{"compound": "Nb4VRu", "space_group": "P4/mmm", "system": "(101) surface, 9.0 Å film", "method": "PBEsol", "E_vac − EF [eV]": 3.65}
{"compound": "Ti5O2", "system": "thin (001)-oriented layer, about 8 Å thick, with Hf for the outermost Ti", "method": "rev-vdW-DF2", "E_vac − EF [eV]": 3.02}
{"compound": "vanadium", "system": "thin (0001)-oriented layer, about 11 Å thick, with Ti for the outermost V", "method": "r2SCAN", "E_vac − EF [eV]": 3.12}
{"compound": "(110)-oriented tetragonal PdV surface", "space_group": "P4/mmm", "system": "9.4 Å film", "method": "LDA", "E_vac − EF [eV]": 4.73}